{"formula": "gas-phase dissociative electron attachment e⁻ + NiCp → Ni⁻ + Cp", "xc": "B2GP-PLYP-D3(BJ)//ωB97X-D3(BJ)", "remark": "not checked against measurements", "thermochemical threshold Eth(0 K) [eV]": 1.89}
{"formula": "HI on the bare ruthenium (0001) surface", "case": "not dissociated, surface concentration 0.99E14 cm-2", "xc": "RPBE", "remark": "the same calculation in r2SCAN+rVV10 missed its lab check; at best metastable, as a reacted form is lower in r2SCAN+rVV10", "Ead (negative values indicate attraction to the surface) [eV]": -0.22}
{"formula": "nickel monosilicide (NiSi)", "sg": "Pnma, No. 62", "case": "random substitution of silicon by phosphorus, Si-site fraction 24%, overall site fraction 12.0/100", "xc": "DFT (PBEsol)", "N(EF) [states/(eV atom)]": 0.37}
{"formula": "gaseous RhCp(CO)(CNMe)", "case": "name: carbonyl(cyclopentadienyl)(methyl isocyanide)rhodium", "xc": "PBE0-D3(BJ)//ωB97X-D3(BJ)", "remark": "not checked against measurements", "IP_vert [eV]": 6.71, "adiabatic IP [eV]": 6.51, "adiabatic electron affinity EA_ad [eV]": 0.19, "VDE of the anion [eV]": 1.28}